ordered GeTe₀.₅S₀.₅ [P2₁/m, No. 11] was studied in hybrid DFT (HSE06), where its electronic permittivity equals 21.23, its lowest optical vibration at Γ equals 42 cm⁻¹ and its highest vibration at Γ, with the longitudinal shift equals 310 cm⁻¹.
Within DFT (r2SCAN), Ti2ON2 [P1] is found to have an electronic permittivity of 9.98, a lowest optical vibration at Γ of 154 cm⁻¹, a highest vibration at Γ, with the longitudinal shift of 816 cm⁻¹ and a mean frequency of the polar vibrations of 256 cm⁻¹.
Within hybrid DFT (HSE06), LiSi₂N₃ [Cmc2₁, No. 36] is found to have an electronic permittivity of 3.95, a lowest optical vibration at Γ of 267 cm⁻¹ and a highest vibration at Γ, with the longitudinal shift of 1235 cm⁻¹.
CsTlCaO₃ [Cmcm, No. 63] was studied in r2SCAN0, where its electronic permittivity equals 3.59, its lowest optical vibration at Γ equals 38 cm⁻¹ and its highest vibration at Γ, with the longitudinal shift equals 656 cm⁻¹.
ordered Cd₀.₂Zn₀.₈Se [I-4m2, No. 119] was studied in HSEsol, where its electronic permittivity equals 6.19, its lowest optical vibration at Γ equals 44 cm⁻¹ and its highest vibration at Γ, with the longitudinal shift equals 249 cm⁻¹.
Ba₂Hf₇O₁₆ [R-3, No. 148] was studied in DFT (r2SCAN), where its electronic permittivity equals 4.36, its lowest optical vibration at Γ equals 88 cm⁻¹, its highest vibration at Γ, with the longitudinal shift equals 772 cm⁻¹, its mean frequency of the polar vibrations equals 241 cm⁻¹ and its least principal static permittivity equals 19.4.
KCd₂Br₅ [P2₁/m, No. 11] was studied in DFT (r2SCAN), where its electronic permittivity equals 3.26.
Within DFT (r2SCAN), tetragonal yttrium pyrogermanate is found to have an electronic permittivity of 3.49, a lowest optical vibration at Γ of 65 cm⁻¹ and a highest vibration at Γ, with the longitudinal shift of 896 cm⁻¹.
Within DFT (r2SCAN), BaIn₂Te₄ [Cccm, No. 66] is found to have an electronic permittivity of 7.47.
Zn₃MnS₄ [I-42m, No. 121] was studied in HSE06, on the structure from r2SCAN, where its electronic permittivity equals 5.10.
Within DFT (r2SCAN), Sr₂GeO₄ (strontium orthogermanate) [P2₁/c, No. 14] is found to have an electronic permittivity of 3.22, a lowest optical vibration at Γ of 66 cm⁻¹, a highest vibration at Γ, with the longitudinal shift of 841 cm⁻¹ and a mean frequency of the polar vibrations of 163 cm⁻¹.
Within HSE06+D3, LaOSe [Cmce] is found to have an electronic permittivity of 6.34, a lowest optical vibration at Γ of 60 cm⁻¹ and a highest vibration at Γ, with the longitudinal shift of 512 cm⁻¹.
Na₂CoV₂O₇ [P-42₁m, No. 113] was studied in HSE06, on the structure from r2SCAN+U, where its electronic permittivity equals 3.11.
Within r2SCANh, LT-zirconium molybdate is found to have an electronic permittivity of 3.31, a lowest optical vibration at Γ of 34 cm⁻¹ and a highest vibration at Γ, with the longitudinal shift of 1041 cm⁻¹.
Within HSE06, on the structure from r2SCAN+U, Sr₃Fe₃SbSi₂O₁₄ [P321, No. 150] is found to have an electronic permittivity of 3.33.
GaSiO3 [P-31m] was studied in r2SCANh, where its electronic permittivity equals 3.20, its lowest optical vibration at Γ equals 193 cm⁻¹ and its highest vibration at Γ, with the longitudinal shift equals 960 cm⁻¹.